First-principles data

- ZrW2AlC2 (space group P63/mmc): r²SCAN phonon-limited basal-plane resistivity at 300 K 73.04 μΩ cm, phonon-limited resistivity along the c axis at 300 K 135.9 μΩ cm, total EPC strength λ 0.955, mean free path of electrons at 300 K 1.836 nm
- IrGe (iridium germanide) (space group No. 194): r²SCAN D(E) averaged from about 0.2 eV below to about 0.2 eV above E<sub>F</sub> 0.344 states/eV per atom, mean Fermi velocity ⟨v<sub>F</sub>⟩ 8.740 10⁵ m/s
- SnSi2 (space group I-4m2), at 2 GPa: GFN1-xTB (tight binding) atomic volume 24.5 Å³ per atom
- Sn<sub>4</sub>ZrS<sub>9</sub>Te (space group No. 156): r2SCAN+D3(BJ) (remark: doubtful: two programs disagree under rVV10) unit-cell parameter c 30.12 Å
- ordered Ga<sub>0.5</sub>Al<sub>0.5</sub>N (space group No. 156), external pressure of 6 GPa: DFT-LDA hole effective mass m<sub>h</sub>* harmonically averaged over directions 0.769 mₑ
- wurtzite beryllium telluride, external pressure of 2 GPa: GGA-PBEsol lowest ω<sub>opt</sub>(Γ) (< 0 if imaginary) 64.36 cm^-1, mean phonon thermal conductivity κ<sub>ph</sub> at a temperature of 300 K 74.22 W m⁻¹ K⁻¹, κ<sub>ph</sub>(300 K) perpendicular to the c axis 75.63 W m⁻¹ K⁻¹, c-axis lattice thermal conductivity at 300 K 71.40 W m⁻¹ K⁻¹, average lattice thermal conductivity of the isotopically pure crystal at 300 K 135.2 W m⁻¹ K⁻¹
- Ru<sub>2</sub>GaGe (ruthenium gallium germanide) (space group No. 225): PET-OMat-S (machine-learned potential) atomic volume 13.9 Å³ per atom
- Rb<sub>2</sub>NaCaF<sub>6</sub> (rubidium sodium calcium fluoride) (space group No. 225), external pressure of 6 GPa: HISS lowest ω<sub>opt</sub>(Γ) (< 0 if imaginary) -58.64 cm^-1
- intermetallic AgSn<sub>2</sub> (space group No. 225), +1.6% equibiaxial strain in (111): HSE lowest ω<sub>opt</sub>(Γ) (< 0 if imaginary) 79.31 cm^-1
- Ca2Pd3Au (space group R-3m): vdW-DF-C09 D(E) averaged from about 0.2 eV below to about 0.2 eV above E<sub>F</sub> 0.433 states/eV per atom
- BaSrZn2In2 (space group Cm): r²SCAN D(E) averaged from about 0.4 eV below to about 0.4 eV above E<sub>F</sub> 0.547 states/eV per atom, maximum zone-centre vibrational frequency of the computational cell 146.3 cm^-1, energy of mixing ΔE<sub>mix</sub> (reference states: BaZnIn and SrZnIn, both in space group C2/m) 7.948 meV per atom
- intermetallic AuPd<sub>2</sub>Zn (space group No. 139): TM D(E) averaged from about 0.2 eV below to about 0.2 eV above E<sub>F</sub> 0.291 states/eV per atom, mean Fermi velocity ⟨v<sub>F</sub>⟩ 8.152 10⁵ m/s
- intermetallic ZnTi<sub>2</sub>Mo (space group No. 123): GGA-PBEsol phonon-limited basal-plane resistivity at 300 K 27.44 μΩ cm, phonon-limited resistivity along the c axis at 300 K 35.67 μΩ cm, total EPC strength λ 0.560, mean free path of electrons at 300 K 3.419 nm
- Al<sub>6</sub>P<sub>2</sub>AsSb<sub>3</sub> (space group No. 156): vdW-DF3-opt2 (remark: doubtful: the gap is so narrow that the bands may be inverted) hole effective mass m<sub>h</sub>* harmonically averaged over directions 0.269 mₑ
- NiAgTe (nickel silver telluride) (space group No. 216): DFT-LDA D(E) averaged from about 0.2 eV below to about 0.2 eV above E<sub>F</sub> 0.517 states/eV per atom, mean Fermi velocity ⟨v<sub>F</sub>⟩ 5.984 10⁵ m/s, unscreened plasma energy averaged over polarisation directions 5.362 eV, direction-averaged ρλ 10.88 10⁻¹⁶ Ω m²
- tetragonal Cd₄SbAsCl₂ (space group I4̄): PET-OMat-S (machine-learned potential) atomic volume 32.9 Å³ per atom